First-principles data

ditin trisulfide [R$\bar{3}$m] | DFT (LDA) (remark: doubtful: the gap is so narrow that the bands may be crossed or inverted) | theoretical bandgap: 0.0 eV; vs measured: Sn2S3 (Pnma): band gap = 1.1 eV (single crystal, 300 K, indirect, XPS and IPES)
C24H15AsF6O8S8 [P-1] | rVV10 (remark: doubtful: the gap is so narrow that the bands may be crossed or inverted) | theoretical bandgap: 0.1 eV
Bi2GaSbTe6 [Pm] | r²SCAN+SOC | theoretical bandgap: 0.0 eV
V4ZnC2As [P-6m2], -1.5% uniaxial strain along [11-20] | HSE12s | theoretical bandgap: 0.0 eV
ordered In$_{0.5}$Ga$_{0.5}$P [P3m1], (0001) biaxial strain, ε = -3% | DFT (PBEsol) | theoretical bandgap: 0.7 eV; vs measured: unstrained In0.5Ga0.5P (alloy, F-43m): band gap = 1.85 eV (direct)
Mg$_3$Cd$_2$HgSe$_6$ [P3m1], external pressure of 4 GPa | TASK | theoretical bandgap: 2.1 eV
Nb$_8$Re [I4/mmm], external pressure of 4 GPa | DFT (r2SCAN) | theoretical bandgap: 0.0 eV
AuC6F5 [Cmcm] | DD-r²SCANH | theoretical bandgap: 4.0 eV
NbPt2Al [Fm-3m], on the lattice of NbRu2Al | BLYP | theoretical bandgap: 0.0 eV
La$_2$NiCu [Fm$\bar{3}$m] | vdW-DF2 | theoretical bandgap: 0.0 eV
Cr8Ni [I4/mmm] | hybrid DFT (HSE06) | theoretical bandgap: 0.0 eV
strontium indium oxide [R$\bar{3}$m] | DFT (LDA) | theoretical bandgap: 0.9 eV; vs measured: SrIn2O4 (tunnel structure, Pnma): band gap = 3.6 eV
Cu2ZnTiS2Se2 [No. 42] | hybrid DFT (HSE06) | theoretical bandgap: 1.3 eV
YAg$_2$Ga$_2$ [I4/mmm] | v2-sregTM | theoretical bandgap: 0.0 eV
ordered K$_{0.5}$Na$_{0.5}$TlCl$_4$ [I$\bar{4}$], uniaxially strained by -2% along [100] | DD-r²SCANH | theoretical bandgap: 4.8 eV
HfZr2Pt4Ge4 [Immm], on the lattice of HfZr2Ni4Ge4 | DFT (PBEsol) | theoretical bandgap: 0.0 eV
Pd$_2$CuGa [P4/mmm] | WC | theoretical bandgap: 0.0 eV
ZrNiSi$_3$ [Cmmm], external pressure of 12 GPa | optB86b-vdW | theoretical bandgap: 0.0 eV
Np$_2$Pt$_2$Tl [P4/mbm] | PBEsol+SOC (remark: not the ground state) | theoretical bandgap: 0.0 eV
VOBr$_3$ [Aem2] | r²SCAN+D3(BJ) | theoretical bandgap: 2.2 eV
hafnium germanate [I4$_1$/a], +4.5% [110]/[001] shear strain | DFT (r2SCAN) | theoretical bandgap: 4.9 eV
Re3MoS4Te4 [R3m] | DFT (r2SCAN) | theoretical bandgap: 0.0 eV
NbCo$_3$ [R$\bar{3}$m] | DFT (PBEsol) | theoretical bandgap: 0.0 eV
Rh$_4$CuAl$_3$ [R$\bar{3}$m] | optB88-vdW | theoretical bandgap: 0.0 eV